Simulation summary

tetragonal Cs2N3Br (P4/mbm); PBEsol; energy of formation -0.81 eV/atom
tetragonal CoRu8 (I4/mmm); r²SCAN; energy of formation 0.17 eV/atom
rhombohedral Cd7ZnSeTe7 (R3m); r²SCAN; energy of formation -0.57 eV/atom
rhombohedral CAl4I6O (R3m); rVV10; energy of formation -0.66 eV/atom
triclinic C2H7N3S2 (P-1); r²SCAN+D3(BJ); energy of formation -0.03 eV/atom
CsGeBiI6 (P312); AM05 (remark: doubtful: it includes the strain energy of another functional's geometry); energy of formation -0.76 eV/atom
tetragonal Ti3Mo (I4/mmm); PBEsol; energy of formation 0.05 eV/atom
trigonal SnSb4Se7 (P-3m1); HSE06 (remark: doubtful: it includes the strain energy of another functional's geometry); energy of formation -0.25 eV/atom
monoclinic CsTaCl6 (C2/m); vdW-DF-C09 (remark: doubtful: it relaxed to a cell whose proportions differ from the given one's by over 8%); energy of formation -2.01 eV/atom; vs expt.: CsTaCl6 (phase not stated): formation enthalpy -1410 kJ/mol, or -1.8267 eV/atom (single crystal, 298 K)
Ti5Mo (P-3m1); r²SCAN+SOC; energy of formation 0.04 eV/atom
cubic Ti3HfO (Pm-3m); r²SCAN; energy of formation -1.15 eV/atom
cubic KBaSb (F-43m); SOGGA; energy of formation -0.70 eV/atom
hexagonal Sn2TeSe (P-6m2); BEEF-vdW; energy of formation -0.31 eV/atom
tetragonal Hf2Rh2Zn (P4/mbm); PBEsol; energy of formation -0.62 eV/atom
tetragonal CdHgSe2 (P-4m2); PBEsol; energy of formation -0.38 eV/atom
hexagonal ScNbCN (P-6m2); PET-MAD-S 1.6 (machine-learned potential); energy of formation -1.31 eV/atom
tetragonal Hf2Sn (I4/mcm); r²SCAN; energy of formation -0.33 eV/atom
hexagonal Mn3SnGe2 (P6/mmm); HSE06 (remark: doubtful: it includes the strain energy of another functional's geometry); energy of formation 0.27 eV/atom
HfTa2NbC3 (R3m); RPA@r²SCAN; energy of formation -0.65 eV/atom
monoclinic MoWCoNi2Si4 (C2), C2 ordered phase, 0% dissimilar pairs; SevenNet-l3i5 (machine-learned potential); energy of formation -0.18 eV/atom
Mg2CdZn2Se5 (I-4m2); r²SCAN; energy of formation -1.06 eV/atom
rhombohedral SbGa4PAs4 (R3m); PET-MAD-S 1.6 (machine-learned potential); energy of formation -0.26 eV/atom
rhombohedral Li4Zn3 (R-3m), C2/m symmetry prior to optimization; PBEsol; energy of formation -0.16 eV/atom
tetragonal TaAu6Sb (P4/mmm); MACE-MPA-0 (machine-learned potential); energy of formation 0.09 eV/atom
orthorhombic Ti3Ir2NiGa2Si (Amm2); PBEsol; energy of formation -0.81 eV/atom
tetragonal CoNi3Al4 (P4/mmm); r²SCAN; energy of formation -0.65 eV/atom
orthorhombic Au2In3Sb2 (Fmm2); SevenNet-0 (machine-learned potential) (remark: doubtful: it relaxed to a cell whose proportions differ from the given one's by over 8%); energy of formation -0.02 eV/atom
monoclinic Ba2Zn2Pb (C2/c); SOGGA (remark: doubtful: it includes the strain energy of another functional's geometry); energy of formation -0.27 eV/atom
tetragonal BaGaGeF (P4/nmm); PBEsol; energy of formation -1.72 eV/atom
La2Au6Zn (P-3m1); r²SCAN; energy of formation -0.67 eV/atom
tetragonal MgSc2Zr (P4/mmm); HSE06 (remark: doubtful: it includes the strain energy of another functional's geometry); energy of formation -0.06 eV/atom
Hf2TaTe6 (C2/m); r²SCAN+D3(BJ)-ATM; energy of formation -0.76 eV/atom